Task: estimate the optB88-vdW result for trigonal magnesium zinc oxide MgZn5O6 [P31m].
Answer: mixing enthalpy with respect to P63mc ZnO and P63mc MgO -11.93 meV atom⁻¹